First-principles data

r²SCAN gives orthorhombic NdNiSi2 (space group Cmcm, orthorhombic) a volumetric mass density of 6.27 g cm⁻³, an E_compound − E_competing phases of -32 meV per atom and a density of states at the Fermi level of 0.40 per eV per atom.
r²SCAN predicts that rhombohedral CaZr3C2N2 (space group R-3m, rhombohedral) has a volumetric mass density of 5.75 g cm⁻³, an E_compound − E_competing phases of 22 meV per atom, a cohesive energy per atom of 6.86 eV atom⁻¹ and a density of states at the Fermi level of 0.09 per eV per atom.